First-principles data

Within HSE06, GaAl4Sb5 in R3m (window: 150 450) is found to have a dS/dΩ of the strongest Raman line within 150–450 cm⁻¹ (HSE06) of 1190.3 10⁻⁹ per cm and steradian, a HSE06 Raman efficiency summed over all non-longitudinal modes between 150 and 450 cm⁻¹ of 3411.0 10⁻⁹ per cm and steradian, a Raman area ratio A_peak/A_total (strongest peak within 150–450 cm⁻¹ over full spectrum, HSE06) of 33 % and a HSE06 maximum zone-center phonon frequency without the non-analytical term correction of 335 cm⁻¹.